DFT results

Calculations on Al5Cu2La (space group Immm) with DFT-r2SCAN yield a mean Bader charge on lanthanum atoms of 1.40 e, a mean Bader charge on copper atoms of -2.77 e and a mean Bader charge on aluminum atoms of 0.83 e.
With DFT-r2SCAN, we obtain for Zn16PdY2 (space group R3m) a bare conduction-electron plasma energy Ep of 3.72 eV, a minimum Drude plasma frequency over polarization directions of 3.54 eV, a lowest-energy plasmon of 13.13 eV, a quasi-static Q_LSPR (−ε1/ε2) at 633 nm of 0.16, a solar absorptance of an opaque sample of 34 % and a visible light transmission (VLT) through a 10 nm film of 21 %.